[HSE06] rutile titanium dioxide, diffusion of titanium-site tungsten via titanium vacancies, charge state -2: energy barrier for migration along [0 0 1] = 2.36 eV, highest transition-state energy among solute hops = 2.15 eV
[HSE06 on a learned potential's paths] cadmium germanium phosphide chalcopyrite, cadmium vacancy (V_{Cd}) diffusion, ion charge: 2, path: the easiest: migration energy ΔE_m = 0.96 eV
[r2SCAN] zinc-blende ZnS, chromium diffusing interstitially, charge state +1, unpaired electrons: 5 (remark: this method missed its lab check): migration energy E_m for 3D transport = 0.54 eV
[HSE06] polar orthorhombic hafnia, manganese diffusing interstitially, charge state +3, unpaired electrons: 4 (remark: r2SCAN's barrier changed by +0.44 eV from the smaller supercell to the larger, so it may not be converged in the cell's size; r2SCAN's value in the smaller cell, where this and the later corrections are taken, differs from the larger cell's by 0.45 eV; this method missed its lab check): migration energy barrier in the [0 0 1] direction = 2.33 eV
[RPA+ on HSE06's orbitals] ordered crystalline IGZO, nitrogen diffusing interstitially, charge state -1 (remark: this method missed its lab check): migration energy barrier in the [0 1 0] direction = 1.07 eV
[RPA+ on r²SCAN's orbitals] La2O3, N migration by the vacancy mechanism, hexagonal, on O's site, paired with a vacancy of O, charge -1 (remark: At the highest saddle the closed shell isn't the lowest electronic state; r2SCAN's gap at that k-point is only 0.43 eV in one structure, and the RPA is unsure at small gaps; this method missed its lab check): energy barrier for diffusion within the (0 0 1) plane = 2.13 eV
[RPA+ on r²SCAN's orbitals] diamond-cubic carbon, aluminum diffusing interstitially, charge state +1: migration energy E_m for 3D transport = 0.49 eV
[CCSD(T) embedded in RPA+] GeO2, H migration by the interstitial mechanism, rutile, charge +1 (remark: this method missed its lab check): migration energy barrier in the [0 0 1] direction = 0.78 eV
[HSE06] ordered zinc-blende Si0.5Ge0.5, aluminum diffusing interstitially, charge state +1 (remark: At the highest saddle the closed shell isn't the lowest electronic state; If the spin changes on the way, to 2 unpaired electrons, the barrier in r2SCAN could be as low as 1.22 eV): migration barrier for 3D percolation = 1.39 eV
[CCSD(T) embedded in RPA+] bixbyite indium(III) oxide, hydrogen diffusing interstitially, charge state +1 (remark: this method missed its lab check): migration energy E_m for 3D transport = 0.87 eV
[r2SCAN] zinc-blende boron arsenide, platinum diffusing interstitially, charge state 0: migration barrier for 3D percolation = 1.08 eV
[HSE06] monoclinic zirconium dioxide, molybdenum diffusing interstitially, charge state +2, unpaired electrons: 2 (remark: In HSE06 the form with 0 unpaired electrons is 0.13 eV lower, and its own barrier is 3.35 eV; this method missed its lab check): migration energy barrier in the [1 0 1] direction = 2.50 eV
[r2SCAN] GaP (gallium phosphide), diffusion of gallium-site beryllium via gallium vacancies, charge state -4 (remark: The guest and the vacancy have formal charges of one sign, so they may repel, and be kept together only by the definition): migration barrier for 3D percolation = 2.16 eV, highest transition-state energy among solute hops = 2.16 eV
[HSE06] tetragonal tin monoxide, bromine diffusing interstitially, charge state +1: migration energy barrier E_m parallel to the (0 0 1) plane = 1.05 eV
[r2SCAN] AlAs (aluminum arsenide), gallium diffusing interstitially, charge state +1: migration barrier for 3D percolation = 1.38 eV
[r2SCAN] zircon-type hafnium silicate, tungsten diffusing interstitially, charge state +2, unpaired electrons: 2: energy barrier for migration along [0 0 1] = 1.13 eV, migration barrier ΔE_m in all three dimensions (upper limit) = 3.29 eV